- chlorine-passivated Si0.5Ge0.5(100)-2×1 surface with a single Cl bonded to every dimer atom, etch step (*Si)2SiCl2 → the surface without it + SiCl2(g) (SiCl2 leaving; once the site has reacted with 1 Cl2), attack on the 2.33 Å bond of Si, initial distances to Cl, Cl, Si and Si of 2.04, 2.06, 2.33 and 2.33 Å respectively, 1.22 nm² slab cell: r2SCAN+rVV10 (remark: includes the strain of a crowded layer; one random arrangement of the alloy) zero-point correction to the reaction energy (to the separated products) -0.10 eV
- Ag(111) + 0.9 Cl nm⁻² (terrace), etch step *Ag + *Cl → AgCl(g) (the Ag is an adatom, and takes Cl from the terrace), cell area 1.15 nm²: r2SCAN+rVV10 zero-point correction to the reaction energy (to the separated products) -0.02 eV
- HfAl2O5 in the amorphous state, reaction Hf-O + H2O → Hf-OH + H-O of one molecule with one Hf-O bond, at one 3.89 Å bond picked for a low transition state and for a low product, with the attacked Hf bonded to 6 O, and the leaving O to 1 Al and 2 Hf at angles of 64°, 67° and 134° to the bond: r2SCAN+rVV10 (remark: a learned potential made the glass; other bonds change too; the molecule falls apart with next to no barrier; the attacked bond doesn't fully break; counted from a lower form of the glass) zero-point correction to the reaction energy (from the free gas and the empty glass) 0.12 eV
- fluorine-passivated Si(100)-2×1 surface with one fluorine atom on each dimer atom, etch step (*Si)SiF3 + Cl2(g) → *SiCl + SiClF3(g) (Cl2 breaking the last Si-Si back bond; once the site has reacted with 2 F2), in-plane cell area of 1.18 nm²: r2SCAN+rVV10 (remark: may include the relief of strain in an etched pit) zero-point correction to the reaction energy (from the separated reactants to the separated products) 0.02 eV
- Al2O3 in the amorphous state, reaction Al-O + HCl → Al-Cl + H-O of one molecule with one Al-O bond, local geometry of one site picked for a low-energy final state: 1.76 Å bond from the attacked Al (4 O ligands) to the leaving O (bound to 3 Al, angles to the bond 97° and 128°): r2SCAN+rVV10 (remark: a learned potential made the glass; other bonds change too; the molecule splits at another bond first; the attacked bond doesn't fully break) zero-point correction to the reaction energy (from the free gas and the empty glass) 0.14 eV
- Ru(0001) + 8.9 F nm⁻² (terrace), etch step *RuO + *F → RuOF(g) (the Ru is an adatom, and takes F from the terrace), cell area 1.01 nm²: r2SCAN+rVV10 (remark: the initial surface has a lower form; the open-shell product is less sure) zero-point correction to the reaction energy (to the separated products) -0.03 eV
- bare WC(0001), ending in W, etch step HCl(g) → Cl (on 3 W) + H (on 3 W) (HCl breaking its H-Cl bond), cell area 0.88 nm²: r2SCAN+rVV10 zero-point correction to the reaction energy (from the separated reactants to the product) 0.04 eV
- Mo(110) + 0.9 Br nm⁻² (terrace), etch step *MoBr3 + *Br → MoBr4(g) (the Mo is an adatom, and takes Br from the terrace), cell area 1.12 nm²: r2SCAN+rVV10 (remark: the initial surface has a lower form; the open-shell product is less sure) zero-point correction to the reaction energy (to the separated products) -0.01 eV
- a-Si3N4 with 4.3 NH2/nm² and 4.3 NH/nm², etch step (*N)2SiF2 + HF(g) + NH3(g) → (*N)SiF3 + *NH + NH3(g) (HF breaking the Si-N back bond, with NH3 as the proton's relay; once the site has reacted with 1 HF), at the silicon atom that originally has 1.59 and 1.61 Å Si-F bonds and 1.73 and 1.75 Å Si-N bonds, losing the 1.75 Å bond, 1.16 nm² per cell: r2SCAN+rVV10 (remark: its edge-sharing tetrahedra may be unusually reactive; one patch of a glass that a learned potential made; one site of one small amorphous model; the surface is metastable, as it has a lower form) zero-point correction to the reaction energy (from the separated reactants to the separated products) 0.13 eV
- Nb2O5 in the amorphous state, reaction Nb-O + H2O → Nb-OH + H-O of one molecule with one Nb-O bond, for cleavage of one 3.99 Å bond selected for a low transition-state energy, where the attacked Nb has 6 O neighbors and the departing O has 2 Nb neighbors, with angles of 55° and 167° to the bond at that O: r2SCAN+rVV10 (remark: a learned potential made the glass; other bonds change too; the molecule splits at another bond first; the attacked bond doesn't fully break; counted from a lower form of the glass) zero-point correction to the reaction energy (from the free gas and the empty glass) 0.06 eV
- Ti(0001) + 7.6 F nm⁻² (terrace), etch step *TiF + *F → TiF2(g) (the Ti is an adatom, and takes F from the terrace), cell area 1.19 nm²: r2SCAN+rVV10 (remark: its electronic state is in doubt; r2SCAN+rVV10's magnetism here may be an artefact; the initial surface has a lower form; the open-shell product is less sure) zero-point correction to the reaction energy (to the separated products) -0.06 eV
- F-covered Ge(111), reaction H(g) + F* → HF(g) (abstraction by a radical) at a surface Ge atom, 1.25 nm² cell: r2SCAN+rVV10 zero-point correction to the reaction energy (from the separated reactants to the separated products) 0.18 eV
- (10-10) surface of AlN with one OH bonded to each outermost aluminum atom and one H to each outermost nitrogen atom, etch step *Al + *OH + HBr(g) → *Al-Br + H2O(g) (HBr turning OH into H2O), in-plane cell area of 0.93 nm²: r2SCAN+rVV10 (remark: the surface is metastable, as it has a lower form) zero-point correction to the reaction energy (from the separated reactants to the separated products) 0.05 eV
- α-cristobalite SiO2(101) with 4.9 Q3 silanols per nm², etch step (*NH)2(*O)SiF + H(g) → (*NH)(*O)SiHF + *NH• (H• breaking the Si-N back bond, from the Si side; NH in place of two of the site's O neighbours), cell area 1.63 nm²: r2SCAN+rVV10 (remark: the product is barely a minimum) zero-point correction to the reaction energy (from the separated reactants to the product) 0.16 eV
- W(110) + 0.9 Cl nm⁻² (terrace), etch step *WCl + *Cl → WCl2(g) (the W is an adatom, and takes Cl from the terrace), cell area 1.13 nm²: r2SCAN+rVV10 (remark: the open-shell product is less sure) zero-point correction to the reaction energy (to the separated products) -0.04 eV
- otherwise clean GaAs(001)-c(4×4)β, reaction C2H5* → H* + C2H4(g) (β-hydride elimination; the group's β H atom goes to a surface As atom that is bonded to its site) at the two atoms of one dimer (As-C2H5 and bare As), middle dimer in its block, cell area 1.28 nm²: r2SCAN+rVV10 (remark: other bonds change too) zero-point correction to the reaction energy (to the separated products) -0.20 eV